- HfZrAg [I4mm]: SCAN (remark: doubtful: it includes the strain energy of another functional's geometry) enthalpy of formation -0.1 eV/atom
- hexagonal InNi$_2$CoSb [P$\bar{6}$m2, hexagonal]: MACE-MPA-0 (machine-learned potential) enthalpy of formation -0.1 eV/atom
- tetragonal Ta$_5$Nb$_3$ [P4/mmm, tetragonal]: MACE-MPA-0 (machine-learned potential) enthalpy of formation 0.0 eV/atom
- tetragonal Rh$_2$Cr [I4/mmm, tetragonal]: HSE06 enthalpy of formation 0.3 eV/atom
- triclinic Rh$_2$FeTe$_4$ [P$\bar{1}$, triclinic]: HSE06 enthalpy of formation -0.5 eV/atom
- MnAlBSnO6 [R3]: HSE06 (remark: doubtful: it includes the strain energy of another functional's geometry) enthalpy of formation -2.2 eV/atom
- monoclinic GaRe$_2$C [C2/m, monoclinic]: r2SCAN-L (remark: doubtful: it includes the strain energy of another functional's geometry) enthalpy of formation 0.3 eV/atom
- tetragonal Co$_2$PdPt$_2$Mn [P4mm, tetragonal]: rVV10 enthalpy of formation 0.0 eV/atom